Relaxed structures from a DFT study of the reaction Rh(CH2CHCH2)(CO)2* + H* → Rh(CO)2* + CH3CHCH2* on Rh(211) precovered with 11.2 H per nm²

They can include metastable forms and reference structures, such as a clean host or a free molecule. Learned potentials proposed many of the starting structures, and made any amorphous part.

A slab (H12Rh72), relaxed in rev-vdW-DF2 with the first 36 atoms held:
84
Lattice="10.4379 0 0 -2.0876 10.227 0 0 0 25" pbc="T T F"
Rh 9.394 0.852 6
Rh 7.307 2.557 6
Rh 5.219 4.261 6
Rh 3.131 5.966 6
Rh 1.044 7.67 6
Rh -1.044 9.375 6
Rh 3.479 0 6.778
Rh 1.392 1.704 6.778
Rh -0.696 3.409 6.778
Rh 7.654 5.114 6.778
Rh 5.567 6.818 6.778
Rh 3.479 8.523 6.778
Rh 5.915 0.852 7.556
Rh 3.827 2.557 7.556
Rh 1.74 4.261 7.556
Rh -0.348 5.966 7.556
Rh 8.002 7.67 7.556
Rh 5.915 9.375 7.556
Rh 0 0 8.334
Rh 8.35 1.704 8.334
Rh 6.263 3.409 8.334
Rh 4.175 5.114 8.334
Rh 2.088 6.818 8.334
Rh 0 8.523 8.334
Rh 2.436 0.852 9.112
Rh 0.348 2.557 9.112
Rh 8.698 4.261 9.112
Rh 6.611 5.966 9.112
Rh 4.523 7.67 9.112
Rh 2.436 9.375 9.112
Rh 6.959 0 9.89
Rh 4.871 1.704 9.89
Rh 2.783 3.409 9.89
Rh 0.696 5.114 9.89
Rh -1.392 6.818 9.89
Rh 6.959 8.523 9.89
Rh 7.297 2.551 10.629
Rh 5.212 4.252 10.637
Rh 3.124 5.956 10.641
Rh 1.037 7.657 10.647
Rh 9.384 0.835 10.657
Rh -1.06 9.361 10.664
Rh 1.37 1.677 11.439
Rh 9.731 3.38 11.416
Rh 7.645 5.097 11.393
Rh 5.55 6.796 11.406
Rh 3.46 8.51 11.402
Rh 1.365 10.209 11.422
Rh 5.92 0.855 12.166
Rh 3.825 2.566 12.179
Rh 1.744 4.272 12.197
Rh -0.351 5.964 12.183
Rh 8.002 7.662 12.203
Rh 5.917 9.357 12.187
Rh 8.3 1.713 13.023
Rh 6.269 3.403 13.004
Rh 4.194 5.121 13.014
Rh 2.102 6.798 13.023
Rh -0.002 8.49 13.051
Rh 8.33 10.219 13.113
Rh 8.638 4.26 13.717
Rh 6.608 5.894 13.713
Rh 4.484 7.662 13.711
Rh 2.473 0.877 13.793
Rh 0.323 2.582 13.785
Rh 2.489 9.377 13.764
H 9.546 1.368 14.247
H 1.374 7.976 14.2
H -0.676 9.7 14.196
Rh 4.933 1.727 14.418
Rh 4.861 10.188 14.422
Rh 2.801 3.443 14.495
Rh 0.669 5.148 14.484
Rh 8.997 6.75 14.477
Rh 6.89 8.442 14.512
H 4.066 4.604 14.695
H 7.83 9.811 14.79
H 3.775 0.319 14.947
H -0.472 3.748 14.934
H 5.765 7.06 14.921
H 1.654 2.052 14.954
H 2.021 4.651 15.495
H -0.101 6.335 15.535
H 8.128 7.824 15.578
